Simulation summary

Compound & Space group & System & Functional & Remark & Formation enthalpy [eV atom⁻¹] \\
\hline
Co6 Se1 Sn1 Te1 & I4mm & ferromagnetic & GGA-PBEsol & - & -0.03 \\
Br3 Ge1 H4 N1 & R3 & - & r2SCAN+D3(BJ) & - & -0.69 \\
Cu3 Pd3 V2 & Fmmm & - & WC & doubtful: it includes the strain energy of another functional's geometry & -0.02 \\
Al6 Co2 Cu3 Ni1 & Pm & - & PET-OMat-S (machine-learned potential) & - & -0.42 \\
Al1 In2 P1 Sb2 & F222 & - & r²SCAN & doubtful: it includes the strain energy of another functional's geometry & 0.07 \\
Mo3 V4 & I4/mmm & - & PET-OMat-S (machine-learned potential) & - & -0.09 \\
In2 Ni3 & P$\bar{3}$m1 & - & MS0 & - & 0.01 \\
Ge3 Mg4 Sn1 Sr4 & Pm & - & PET-OMAD-S (machine-learned potential) & - & -0.57 \\
Pd2 Pt1 Se6 & C2/m & - & optB88-vdW & doubtful: it includes the strain energy of another functional's geometry & -0.28 \\
Fe4 Si3 Sn5 & C2 & - & LDA & doubtful: it includes the strain energy of another functional's geometry & 0.10 \\
As1 S1 Sc1 & P4/nmm & - & GGA-PBEsol & - & -1.42 \\
Ba1 S4 Sn1 Sr1 & I4mm & - & SevenNet-l3i5 (machine-learned potential) & - & -1.29 \\
Hf3 Pd1 & Pm$\bar{3}$n & - & GGA-PBEsol & - & -0.29 \\
Ag1 Au2 In2 Pd1 & R3m & - & r²SCAN & - & -0.17 \\
Cu1 O6 Si2 Zn1 & P3m1 & - & GGA-PBEsol & - & -1.60 \\
Ni2InBi & P4mm & - & optPBE-vdW & - & 0.12 \\
MnCo4Pd & P3m1 & - & GGA-PBEsol & doubtful & 0.09 \\
Co1 Mo1 Ti3 V3 & R$\bar{3}$ & - & MACE-MPA-0 (machine-learned potential) & - & -0.06 \\
Au2 Ge1 S2 Se2 Sr1 & P2$_{1}$2$_{1}$2 & - & r²SCAN & - & -0.79 \\
Y2Ni2Ga3 & C2/m & - & GGA-PBEsol & - & -0.64 \\
LaPtInO6 & P312 & - & r²SCAN & - & -1.68 \\
C$_{8}$H$_{6}$BrN & P$\bar{1}$ & - & PET-OMAD-S+D3(BJ) (machine-learned potential) & - & 0.03 \\
C2CdN2Se2 & P21/c & - & PBEsol+D3(BJ) & doubtful: it includes the strain energy of another functional's geometry & 0.37 \\
Ag2 Co1 In2 Pd1 & P3m1 & - & GGA-PBEsol & - & -0.04 \\